First-principles data

zinc-blende GaSb (space group F-43m), Te substituting for Sb, 1 in 16 / DFT-r2SCAN / lattice constant a 6.162 Å / mean distance from the doped site to its 4 nearest neighbours 2.764 Å / change in volume per atom 1.471 %
Bi2Se2Te (space group #160) / HSE06+D3 / lattice constant a 4.210 Å / lattice constant c 30.04 Å / density 7.602 g/cm³ / mean distance to the nearest neighbour 2.960 Å / mean spacing of the layers 10.01 Å; vs experiment: Bi2Se2Te (tetradymite structure, R-3m): density 7.94 g/cm³ (from X-ray cell)
β-As2Te3 (space group #166), Pb_As center, 1 out of 14 / r2SCAN+D3(BJ) / lattice constant a 4.072 Å / lattice constant c 30.09 Å / mean distance from the doped site to its 6 nearest neighbours 3.136 Å / change in volume per atom 2.397 %
In5AlSb6 (space group P-4m2), As substituting for Sb (site 2 of 3), 1 in 24 / DFT-HSE06 / lattice constant a 4.595 Å / lattice constant c 19.18 Å / mean distance from the doped site to its 4 nearest neighbours 2.630 Å / change in volume per atom -0.914 %
zirconium titanium carbide (ZrTi2C3) (space group #139), Si_C center (next to 2 Ti and 4 Zr), 1 out of 15 / DFT-r2SCAN / lattice constant a 3.221 Å / lattice constant c 13.47 Å / mean distance from the doped site to its 6 nearest neighbours 2.418 Å / change in volume per atom 3.804 %
tetragonal spinel MnO4V2 (space group #141), In_Mn center, 1 out of 4 / DFT-r2SCAN (remark: not the ground state) / lattice constant a 6.084 Å / lattice constant c 8.422 Å / mean distance from the doped site to its 4 nearest neighbours 2.070 Å / change in volume per atom 1.917 %
Au5In6Sb4 (space group P1) / DFT-r2SCAN / lattice constant a 4.609 Å / lattice constant b 8.034 Å / lattice constant c 10.88 Å
CuAl7 (space group P4/mmm) / DFT-r2SCAN / lattice constant a 3.943 Å / lattice constant c 7.865 Å
1T-NbS2, Si_S center, Si doping level: 12.5% / r2SCAN+D3(BJ) / lattice constant a 3.355 Å / lattice constant c 5.639 Å / mean distance from the doped site to its 3 nearest neighbours 2.597 Å / change in volume per atom -4.978 %
W4Ni9 intermetallic (space group #166) / DFT-r2SCAN / lattice constant a 4.625 Å / lattice constant c 25.06 Å / density 13.56 g/cm³ / mean distance to the nearest neighbour 2.386 Å / shortest distance between two atoms 2.295 Å
strontium copper phosphide (SrCuP) (space group #187) / DFT-r2SCAN / lattice constant a 4.072 Å / lattice constant c 4.338 Å / density 4.856 g/cm³ / mean distance to the nearest neighbour 2.633 Å / shortest distance between two atoms 2.351 Å
Au4Al3 intermetallic (space group #69) / DFT-PBEsol / lattice constant a 4.879 Å / lattice constant b 4.882 Å / lattice constant c 19.05 Å / density 12.72 g/cm³ / mean distance to the nearest neighbour 2.627 Å / mean distance from Au to its 10 nearest neighbours 2.799 Å
AuNiPtZn3Zr3 (space group #143) / DFT-r2SCAN / lattice constant a 7.135 Å / lattice constant c 3.465 Å
barium copper sulfide (BaCu3S3) (space group #148), Cl_S center, 1 out of 12 / DFT-r2SCAN / lattice constant a 6.761 Å / lattice constant c 22.10 Å / mean distance from the doped site to its 4 nearest neighbours 2.959 Å / change in volume per atom 1.999 %
Zr6GaBi intermetallic (space group #200), Y_Zr center, 1 out of 24 / DFT-r2SCAN / lattice constant a 5.620 Å / mean distance from the doped site to its 14 nearest neighbours 3.316 Å / change in volume per atom 1.053 %
thallium cobalt chloride (Tl3CoCl5) (space group #140) / DFT-r2SCAN / lattice constant a 8.382 Å / lattice constant c 14.49 Å; vs experiment: a = 8.431, c = 14.5 Å (Cs3CoCl5 type, powder, X-ray diffraction)
La8PtPd5 (space group I-4) / DFT-r2SCAN / lattice constant a 9.180 Å / lattice constant c 9.197 Å
Mg2ZnS2Se (space group Cmc21) / DFT-PBEsol / lattice constant a 11.95 Å / lattice constant b 6.953 Å / lattice constant c 6.508 Å / density 3.159 g/cm³ / mean distance to the nearest neighbour 2.388 Å / mean distance from Se to its 4 nearest neighbours 2.504 Å
TiVInC (space group P-3m1), Sn substituting for In, 1 in 8 / DFT-r2SCAN / lattice constant a 3.088 Å / lattice constant c 13.70 Å / mean distance from the doped site to its 12 nearest neighbours 3.017 Å / change in volume per atom 0.028 %
ScHf3Ir12 (space group P4/mmm) / DFT-r2SCAN / lattice constant a 3.938 Å / lattice constant c 15.73 Å
WMoS2Se2 (space group P-6m2), P substituting for S, 1 in 8 / r2SCAN+D3(BJ) / lattice constant a 3.247 Å / lattice constant c 12.48 Å / mean distance from the doped site to its 3 nearest neighbours 2.419 Å / change in volume per atom -0.777 %
Ta2N (space group P-31m), P substituting for N (site 2 of 2), 1 in 9 / DFT-r2SCAN / lattice constant a 5.358 Å / lattice constant c 4.971 Å / mean distance from the doped site to its 6 nearest neighbours 2.350 Å / change in volume per atom 3.396 %
silver manganese bromide (AgMnBr3) (space group #12) / DFT-PBEsol / lattice constant a 6.894 Å / lattice constant b 11.97 Å / lattice constant c 6.747 Å
S2TeZn3 (space group #186) / DFT-HSE06 / lattice constant a 4.006 Å / lattice constant c 19.69 Å / density 4.705 g/cm³ / mean distance to the nearest neighbour 2.392 Å / shortest distance between two atoms 2.330 Å